When wurtzite GaN [#186] is calculated with PBEsol, the calculated E<sub>gap</sub> is 1.9 eV. When it is measured, the band gap is 3.4 eV (hexagonal).
When trigonal GaAl<sub>2</sub> [#164] ((0001) biaxial strain, ε = -2.4%) is calculated with BLYP (remark: doubtful: the k-mesh, or the interpolation on it, may be too coarse), the volume is 19 A^3/atom.
We ran PBEsol on trigonal Pb<sub>2</sub>GeSe<sub>3</sub> [#164] and found that its length of lattice vector a is 4.172 Å, its cell length c is 10.34 Å, its theoretical density is 7.711 g cm⁻³, its average distance from each atom to its closest neighbor is 2.929 Å, its minimum distance from Pb to its nearest neighbors is 3.027 Å and its d<sub>max</sub> from Pb to its first coordination shell is 3.037 Å.
We ran LDA on cubic Sc<sub>2</sub>O<sub>3</sub> [#206] (fixed Y<sub>2</sub>O<sub>3</sub> cell) and found that its calculated E<sub>gap</sub> is 3.6 eV. In experiments on unstrained Sc2O3 (cubic, Ia-3), the band gap is 6.0 eV.
When tetragonal RuIrSi<sub>4</sub> [#123] is calculated with PBE, the DOS near E<sub>F</sub> (about ±0.2 eV) is 0.549 states/eV per atom.
We ran SevenNet-0 (machine-learned potential) on tetragonal Mg<sub>2</sub>SnSiN<sub>4</sub> [#82] and found that its volume is 13 A^3/atom.
We ran PET-OMat-S (machine-learned potential) on monoclinic ZrTi<sub>2</sub>CoSi<sub>4</sub> [#6] and found that its minimum optical phonon frequency ω<sub>min</sub> at the Γ point (imaginary modes negative) is 126.6 cm⁻¹.
When hexagonal Ti<sub>3</sub>Co<sub>3</sub>Ge<sub>2</sub>Si [#174] (+1.2% uniaxial deformation along [1-100]) is calculated with PBEsol, the volume is 13 A^3/atom.
When rhombohedral Ti<sub>4</sub>Pt<sub>3</sub>NiGe<sub>4</sub> [#160] ((0001) biaxial strain, ε = +3%) is calculated with PBEsol, the direction-averaged hole mass m<sub>h</sub> (harmonic mean) is 0.697 mₑ, the strain-induced change in total energy is 26.25 meV atom⁻¹ and the mean in-plane stress (negative in compression) is 8.241 GPa.
When SbSeBr [Pnma] (on the lattice of SbSBr) is calculated with PBE+D3(BJ), the minimum optical phonon frequency ω<sub>min</sub> at the Γ point (imaginary modes negative) is 30.24 cm⁻¹.
When orthorhombic Nb<sub>2</sub>O<sub>5</sub> [#55] is calculated with PBE+D3(BJ), the E<sub>f</sub> is -2.6 eV/atom. When Nb2O5 (phase not stated) is measured, the formation enthalpy is -455.2 kcal/mol (298 K, combustion calorimetry).
We ran PBE+D4 on monoclinic InGaAsSb [#6] and found that its E<sub>f</sub> is -0.1 eV/atom.
We ran PBE on monoclinic Ba<sub>4</sub>GaTaO<sub>8</sub> [#12] and found that its calculated E<sub>gap</sub> is 3.1 eV.
When monoclinic Pd<sub>2</sub>Au<sub>3</sub>Ag [#12] ((001) biaxial strain, ε = -0.5%) is calculated with r2SCAN, the d<sub>max</sub> from Au to its first coordination shell is 2.894 Å and the strain along the (001) plane normal is 0.531 %.
When SnGe9Si6 [P3m1] (-2.4% biaxial strain in the (0001) plane) is calculated with PBE, the length of lattice vector a is 3.927 Å, the cell length c is 26.72 Å, the theoretical density is 4.378 g cm⁻³, the average distance from each atom to its closest neighbor is 2.422 Å, the minimum distance from Sn to its nearest neighbors is 2.546 Å and the d<sub>max</sub> from Sn to its first coordination shell is 2.617 Å.
We ran PBE on rhombohedral CuAgBrI [#160] and found that its electron effective mass is 0.16 mₑ.
When tetragonal Sr<sub>2</sub>FeOsO<sub>6</sub> [#123] (ordering with P4/mmm symmetry, 67% of pairs unlike) is calculated with PBE, the volume is 12 A^3/atom.
When rhombohedral ZrNb<sub>5</sub>N<sub>6</sub> [#155] is calculated with LDA, the E<sub>f</sub> is -1.7 eV/atom.
We ran LDA on orthorhombic SnGeSeTe [#31] (+3% (010) biaxial strain, out-of-plane dimension fixed) and found that its calculated lowest direct band-gap energy E<sub>dir</sub> is 0.594 eV.
When monoclinic HfPtSe<sub>4</sub> [#12] ((100) biaxial strain, ε = -1.6%) is calculated with r2SCAN+D3(BJ) (remark: doubtful: the gap is so narrow that the bands may be crossed or inverted), the calculated E<sub>gap</sub> is 0.1 eV.
We ran PBE on orthorhombic TiWO<sub>5</sub> [#31] ((001) biaxial strain, ε = +1%) and found that its volume is 14 A^3/atom.
We ran PBEsol on trigonal NaAg<sub>2</sub>Br<sub>2</sub>I [#156] and found that its electron effective mass is 0.22 mₑ.
We ran GFN1-xTB (tight binding) on hexagonal W<sub>3</sub>MoSe<sub>8</sub> [#187] (remark: doubtful: it relaxed to a cell whose proportions differ from the given one's by over 8%) and found that its elastic modulus C<sub>13</sub> is 10.41 GPa, its elastic modulus C<sub>33</sub> is 76.49 GPa, its elastic modulus C<sub>44</sub> is 13.66 GPa and its Poisson's ratio from the Hill-averaged bulk and shear moduli is 0.225.
We ran PBE on ZrWN2 [P-6m2] and found that its volume is 13 A^3/atom.